According to r2SCAN+rVV10, TaGaSCl4 (C2) has an average distance from the S site to its 2 nearest neighbors of 2.685 Å.

According to DFT (PBEsol), ordered In0.5Al0.5S (#15) has an average distance from the S site to its 2 nearest neighbors of 2.270 Å.

According to DFT (PBEsol), NaAuS2 (#12) has an average distance from the S site to its 2 nearest neighbors of 2.354 Å.

According to DFT (r2SCAN), CaFeOS (#4) has an average distance from the S site to its 2 nearest neighbors of 2.431 Å.